Computed values

orthorhombic NaTiO5P (Pnma) by r²SCAN → calculated min. direct gap 3.37 eV
triclinic W3O12B2 (P1) by r2SCAN+U → magnetic moment 0.00 Bohr magnetons per atom
GdFePd6 (Fm-3m), (331) surface by r²SCAN → surface energy 1.57 J/m^2
rhombohedral La2CaSi2S2(10-14) surface (R-3m) by r²SCAN → workfunction 3.26 eV
Ti2W3Mo5Re4 (P4/mmm), (110) surface by GGA-PBEsol → surface energy 3.30 J/m^2
Be4Ge3O10 (Pmn21), temperature: 300, mass of: Be, mass: 36.0 by Boltzmann equation in r2SCAN, with Be's mass set to 36 → share of κ_lat due to interband phonon tunnelling at room temperature (r2SCAN, Boltzmann equation, mass substitution on one element) 5.58 %, Γ_4ph/Γ_total of heat-carrying phonons at room temperature (r2SCAN, BTE, mass of one element changed) 4.9 %, phonon mean free path at 50% cumulative lattice thermal conductivity at room temperature (BTE, r2SCAN, one element's mass changed) 45.8 nm, a-axis lattice thermal conductivity κ_lat at room temperature with mass substitution on one element (r2SCAN, phonon BTE) 25.18 W/m-K, phonon thermal conductivity along the b axis at room temperature from r²SCAN Boltzmann transport calculations with the mass of one atomic species modified 9.78 W/m-K, κph ∥ c (300 K, phonon BTE, DFT-r2SCAN, modified mass for one element) 16.45 W/m-K
trigonal SnHg2(01-14) surface (P-3m1) by r2SCAN+rVV10 → workfunction 4.26 eV
tetragonal Cu2CaO4 (I4_1/a) by r2SCAN+U with independent particles and r2SCAN+U's gap → polarization anisotropy of the absorption onset 0.06 eV, IPA optical dielectric constant 8.52, abs. coeff. (589 nm) 28.30 per μm